DFT results

At the r²SCAN level, the (112) facet of Pd4Se (palladium selenide) in P-42_1c (remark: on the Pd side of (112), next to Pd) shows a DFT-r2SCAN reaction barrier for CH4 dissociation starting from the free molecule and clean surface of 0.65 eV, a r²SCAN barrier height ΔE‡ for dissociating adsorbed CH4 of 0.78 eV, an ETS for CH4 dissociation in r2SCAN of 0.65 eV and a r2SCAN dissociative adsorption energy of CH4 (adjacent fragments) of 0.23 eV. According to HSE06, Cs2NaLaH6 (cesium sodium lanthanum hydride) in Fm-3m has a calculated smallest valence-to-conduction band separation at the same k-point of 3.42 eV and a density of 3.30 g/cm3. According to r²SCAN, Ba2HfO4 (barium hafnium oxide) in I4/mmm has a high-frequency dielectric constant ε∞ (r2SCAN) of 4.07. According to r²SCAN, Be2GaVN4 (beryllium gallium vanadium nitride) in I-42m has an incompressibility of 202 GPa.